First-principles data

crystal, symmetry, theory, result
Hf3Nb2B6, Cmmm, r2SCAN meta-GGA, bare Drude plasma energy 4.32 eV; lowest bare plasma energy over all polarisations 2.93 eV; lowest plasmon frequency 21.48 eV; solar-weighted absorptance of an optically thick sample 47 %; T_vis of a 10 nm film 25 %; spectral extent of optical hyperbolicity 0.00 eV
tetragonal Mg5IrAg, P4/mmm, r2SCAN meta-GGA, bare Drude plasma energy 5.92 eV; lowest bare plasma energy over all polarisations 5.65 eV; lowest plasmon frequency 11.16 eV; plasmonic figure of merit −ε′/ε″ at 633 nm 1.0; solar-weighted absorptance of an optically thick sample 29 %; T_vis of a 10 nm film 33 %
rhombohedral BaPdPtGa, R3m, r2SCAN meta-GGA, bare Drude plasma energy 4.49 eV; lowest bare plasma energy over all polarisations 2.22 eV; lowest plasmon frequency 10.03 eV; plasmonic figure of merit −ε′/ε″ at 633 nm 0.48; solar-weighted absorptance of an optically thick sample 41 %; T_vis of a 10 nm film 42 %
trigonal ScRh3Zn2, P-3m1, r2SCAN meta-GGA, bare Drude plasma energy 4.45 eV; lowest bare plasma energy over all polarisations 3.91 eV; lowest plasmon frequency 12.44 eV; plasmonic figure of merit −ε′/ε″ at 633 nm 0.17; solar-weighted absorptance of an optically thick sample 41 %; T_vis of a 10 nm film 29 %
trigonal Sc2Pd3In, P-3m1, r2SCAN meta-GGA, bare Drude plasma energy 4.38 eV; lowest plasmon frequency 11.50 eV; plasmonic figure of merit −ε′/ε″ at 633 nm 0.73; solar-weighted absorptance of an optically thick sample 39 %; T_vis of a 10 nm film 55 %; spectral extent of optical hyperbolicity 0.00 eV
YPd12Sn3, P4/mmm, r2SCAN meta-GGA, bare Drude plasma energy 2.41 eV; lowest bare plasma energy over all polarisations 1.91 eV; plasmonic figure of merit −ε′/ε″ at 633 nm 0.16; solar-weighted absorptance of an optically thick sample 38 %; T_vis of a 10 nm film 17 %; spectral extent of optical hyperbolicity 0.00 eV
La2Pt2In, P4/mbm, r2SCAN meta-GGA, bare Drude plasma energy 3.81 eV; lowest bare plasma energy over all polarisations 3.66 eV; lowest plasmon frequency 10.66 eV; plasmonic figure of merit −ε′/ε″ at 633 nm 0.02; solar-weighted absorptance of an optically thick sample 43 %; T_vis of a 10 nm film 34 %
VMoRhIr, Pmmm, r2SCAN meta-GGA, bare Drude plasma energy 7.26 eV; lowest bare plasma energy over all polarisations 7.13 eV; lowest plasmon frequency 12.54 eV; solar-weighted absorptance of an optically thick sample 33 %; T_vis of a 10 nm film 9 %; spectral extent of optical hyperbolicity 0.00 eV